- PuZnPd (Imma): LDA (remark: doubtful: it includes the strain energy of another functional's geometry) energy of mixing ΔE$_{mix}$ (reference states: PuZn$_2$ and PuPd$_2$, both in space group Fd-3m) -55.41 meV/atom
- Pd$_3$ZnPu$_2$ (R-3m, #166): LDA (remark: doubtful: it includes the strain energy of another functional's geometry) energy of mixing ΔE$_{mix}$ (reference states: PuZn$_2$ and PuPd$_2$, both in space group Fd-3m) -97.37 meV/atom